DFT results

formula, space group, case, method, remark, result
C occupying one O site near the interface between (001)-oriented bixbyite In₂O₃ and an amorphous Al₂O₃ overlayer, -, "within non-crystalline Al₂O₃, 0.4 Å from interface no. 1", r2SCAN, one site in one model; a metastable level in HSE06; the defect moves or rebonds away from this site; includes a wider rearrangement of the stack; the same calculation in HSE06 missed its lab check, ε(+6/+5) − E_VBM of bixbyite In₂O₃ 1.23 eV
Sr-substituted polar orthorhombic Hf₀.₂₅Zr₀.₇₅O₂ with Sr on 3.12% of cation sites and 1.56% of the O sites vacant to compensate it, -, "unstressed, one Zr₂₄Hf₇SrO₆₃ SQS, +P to −P along the lowest unconstrained path located, 32 f.u. switched", r2SCAN+rVV10, -, transition-state cell volume normalised by the number of cation sites 34.04 Å3; calculated energy band gap (at the transition state) 4.3 eV
zinc-blende GaP, -, "Cd–Mg defect pair (Cd_Ga–Mg_Ga), charge -1, spin 1/2, about Cs symmetry, nucleus: P with 4 Ga at 2.36 to 2.37 Å, 7.72 Å from the atom with the most spin", DD-PBE0 on HSE06 geometries, the isotropic part lacks core polarization, A_iso(³¹P) 13.5 MHz; ³¹P dipolar HFC A_dip (A∥ = A_iso + 2A_dip) 13.3 MHz
a single Hf adatom on W(100), -, -, r2SCAN+rVV10, the slab's magnetism may be an artefact, energy change on exchange with a top-layer atom -0.512 eV
wurtzite AlN, P63mc, "Zr on Al's site next to interstitial H, charge -1, spin 1/2, about Cs symmetry, nucleus: Zr with 1 H at 1.85 Å and 5 N at 2.09 to 2.81 Å, part of the defect and with the most spin", HSE06, "hardly checked against measurements for such a metal; the orbital term is left out, and may be large; the isotropic part lacks core polarization", ⁹¹Zr anisotropic hyperfine coupling constant b (A∥ = a + 2b) -14.5 MHz
Fe2 cluster on Cu(100), -, "most stable cluster geometry obtained, surface reaction not included", RPBE, the same calculation in r2SCAN+rVV10 missed its lab check, "island binding energy per atom with respect to well-separated adatoms (> 0 if bound) 0.44 eV; energy to remove one atom from the cluster as an isolated adatom 0.89 eV; ΔE per atom relative to bulk metal 1.33 eV; average binding energy per atom of the supported cluster, free-atom reference (positive = bound) 2.94 eV"
corundum (Al₂O₃), -, "interstitial Fe atom (Feᵢ), M_tot = 2 μ_B at q = +2, M_tot = 3 μ_B at q = +1, metastable state at q = +2", HISS + one-dimensional multiphonon theory with HSE06 coupling, "a lower electronic state was found; other routes probably dominate; depends on where the coupling is taken; such values missed their lab check badly, and real capture can be far faster", "direct multiphonon electron capture cross-section at 300 K, charge state +2 3.7e-22 cm²"
the reaction Hf(CpH)* → Hf* + CpH* on Hf/N-terminated HfN(100), -, -, RPBE//rev-vdW-DF2, DFT didn't follow the whole path, "intrinsic activation energy of the surface step, from the adsorbed reactant 2.66 eV"
amorphous indium zinc oxide with an atomic In:Zn ratio of 1:1, -, "O atom (neighbours Zn at 1.99 Å (which has 4 O), Zn at 2.05 Å (4 O), Zn at 2.06 Å (4 O), In at 2.26 Å (5 O)), melt-quench model no. 6, without defects", HSE06 ΔSCF on r2SCAN geometries, not checked against measurements; a learned potential made the glass, "EB(O 1s) − ⟨EB(O 1s, defect-free film)⟩ -0.01 eV"
"(Ta + Li)-doped rutile TiO₂ (16-f.u. cell, Ti sites substituted with 3 Ta and 1 Li)", -, "lowest-energy configuration found, relaxed at zero stress, space group Cm, ideal rutile axes a ≤ b, single domain, clamped, 0 K", PBEsol, "the same calculation in r2SCAN+rVV10 missed its lab check; the rutile cell can't hold a distortion that may lower it; functionals disagree on how polar it is; the cell is polar, so this may be a frozen ferroelectric's response; undoped rutile TiO2 comes out much too soft", "large-signal εr (E ∥ b, ±1 MV/cm) 178; polarization change ΔP along b under a field of 1 MV/cm applied in the stiffer sense 15.48 μC cm⁻²; energy-storage density W at E = 1 MV/cm (E ∥ b, stiffer polarity) 7.01 J/cm³; induced polarisation along the b axis at 1 MV/cm (softer polarity) 15.94 μC cm⁻²; dielectric energy density at 1 MV/cm applied in the more easily polarised sense of the b axis 7.24 J/cm³"
one helium atom introduced into the amorphous Ti₃₇Al₂₇C₃₆ structure, -, "in one cell, at the highest saddle of the easiest endless path, with nearby atoms Al 2.14, Al 2.15, Al 2.20, C 2.24, C 2.35, Ti 2.51, Ti 2.53, Ti 2.95, Ti 3.17, Ti 3.20 Å away", r2SCAN, a learned potential made the glass, Bader atomic charge q(He) -0.16 e; approximate V̄_He per atom 9.9 Å3; displacement of the most displaced host atom (Ti) 0.60 Å
amorphous indium gallium zinc oxide with an atomic ratio of In:Ga:Zn = 3:1:2, -, "O atom (bonded to 3 In and 1 Zn; 3.34 Å from the defect) at an O vacancy with one H 3.6 Å away (charge -1; as H on metal; the missing O was bonded to 3 In and 1 Ga; the metals nearest to the vacant site are Zn at 1.5 Å, Ga at 1.6 Å, In at 2.5 Å, Zn at 2.8 Å and Zn at 3.5 Å)", r2SCAN, "not checked against measurements; a learned potential made the glass; it may ionize in a larger cell; metals trap two of the electrons, and in HSE06 such forms are almost never as stable as charge +1; without the cell's charged background, about 0.2 eV higher per unit of positive charge; with the core hole its sign may differ", "ΔEB(O 1s, initial state) with respect to the pristine-film O average -0.04 eV; defect-induced initial-state shift in the O 1s binding energy of the same atom -0.26 eV"
amorphous InGaZnO4 of low density (4.75 g/cm³), -, "O atom (neighbours Zn at 2.01 Å (which has 4 O), Ga at 2.02 Å (3 O), In at 2.21 Å (5 O), In at 2.21 Å (4 O); 2.51 Å from the defect) at an O vacancy (charge 0; the missing O was bonded to 2 In and 1 Ga; nearest metals Ga at 1.4 Å, In at 1.7 Å, In at 2.3 Å, Ga at 3.3 Å and Zn at 3.8 Å)", r2SCAN with half a core hole, such values missed their lab check; a learned potential made the glass, "O K-edge XANES onset shift (same atom, with defect minus without) -0.88 eV; centre-of-gravity shift of the O K-edge absorption spectrum with respect to the same atom in the defect-free cell -0.49 eV"
amorphous Ga-Zn oxide (Ga:Zn = 5:1), -, "12 Zn atoms, defect-free, quenched sample 6", r2SCAN, such values missed their lab check; a learned potential made the glass, mean absolute C_Q(⁶⁷Zn) (all sites) 19.7 MHz; average absolute nuclear quadrupole coupling constant (C_Q) of ⁶⁷Zn for the 6 sites with 4-fold oxygen coordination 17.2 MHz; average absolute nuclear quadrupole coupling constant (C_Q) of ⁶⁷Zn for the 4 sites with 5-fold oxygen coordination 21.5 MHz
GaAs, F-43m, "P on As's site at the perfect screw dislocation, Burgers vector 1/2⟨110⟩, line along ⟨110⟩, core structure: glide set, reconstructed with a double period, one defect per 16.0 Å of line", r2SCAN, this method missed its lab check in Si, "dislocation binding energy of the defect with charge 0, positive if attractive 0.05 eV"
Mg replacing B next to a vacant N site in a free-standing h-BN monolayer, -, -, r2SCAN+rVV10, depends on the cell's size; not checked against measurements, "Eb (neutral pair from neutral constituents, positive = bound) 5.59 eV"